Calculated properties

Calculations on a surface Hf atom (bonded to 3 O and 3 F, and to O of the adsorbate; 2.7 Å below the adsorbate-free surface's top heavy atom) beside intact adsorbed acetic acid on amorphous HfO2 bearing 6.7 fluorine atoms per square nanometer (θ = 0.84 nm⁻²) with r2SCAN on r2SCAN+rVV10 geometries (remark: one small patch, and a learned potential made the glass; the surface is metastable, as it has a lower form; at best metastable, as a reacted form is lower; a bond of the surface opens) yield a ground-state q_Bader(Hf) of 2.71 e and a final-state partial charge on Hf from Bader analysis, including the charge of the core hole of 2.88 e.
With r2SCAN on r2SCAN+rVV10 geometries, we obtain for a Hf atom (bonded to 4 N, and to 2 O of the surface) of intact adsorbed Hf(NMe2)4 on bare β-Ga2O3(010) (coverage 0.73 per nm²) (remark: the surface is metastable, as it has a lower form; partly dissociated, with a bond stretched by over 18%; a bond of the surface opens) a ground-state q_Bader(Hf) of 2.50 e, a final-state partial charge on Hf from Bader analysis, including the charge of the core hole of 2.49 e and an adsorbate's uptake of Bader electrons in response to core ionisation (overstates the charge transfer) of 0.38.